With transition-state theory on r²SCAN+rVV10, we obtain for MoCl5 adsorbed on a full inhibitor layer of (dimethylamino)trimethylsilane (bound by SiMe3(NMe2) → SiC5H14N* + ½ H2; 1.9 per nm²), less one molecule per cell, on pristine Ru(0001) (1.57 nm² cell, gas at 10 Pa) (remark: not checked against measurements; with estimated vibrations) a log10 of the equilibrium fractional coverage by the intact molecule at 400 °C, ignoring reactions of 0.0.
With transition-state theory on HSE06-D3(BJ)//r²SCAN+rVV10, we obtain for tricarbonyl(trimethylenemethane)ruthenium adsorbed on a full inhibitor layer of benzotriazole (bound by benzotriazole + NH2* → C6H4N3* + NH3; 3.4 per nm²) on NH$_{2}$/NH-terminated amorphous Si$_{3}$N$_{4}$ (4.3 NH$_{2}$/nm², 4.3 NH/nm²) (1.16 nm² cell, gas at 10 Pa) (remark: not checked against measurements; one patch of a glass that a learned potential made; the slab has a lower form; with estimated vibrations) a log10 of the equilibrium fractional coverage by the intact molecule at 250 °C, ignoring reactions of -8.4.
Calculations on C6H6 adsorbed on methylated amorphous SiO$_{2}$ as a model for SiOCH, with 2.8 Si–CH$_{3}$ nm⁻² and 1.4 OH nm⁻² (1.45 nm² cell, gas at 10 Pa) with transition-state theory on ωB97M-V//r²SCAN+rVV10 (remark: not checked against measurements; one patch of a glass that a learned potential made; the slab may have a lower form) yield a log10 of the equilibrium fractional coverage by the intact molecule at 250 °C, ignoring reactions of -5.5.